Q: What does LDA give for NiFe (space group P42/mmc) (started as Pmmm) (remark: doubtful: it includes the strain energy of another functional's geometry)?
A: The formation energy is 0.03 eV per atom.